Computed values

TASK predicts that V_O near the a-ZrO2/a-Al2O3 interface (0.9 Å deep in the a-Al2O3 layer measured from interface 1, bonded to 2 Al and 1 Zr) (remark: one site in one model; a metastable level in HSE06; includes a wider rearrangement of the stack; not converged with the cell's size; a lower structure may be missing; the same calculation in HSE06 missed its lab check) has a defect level (+2/+1) above E_V of a-ZrO2 of 3.59 eV.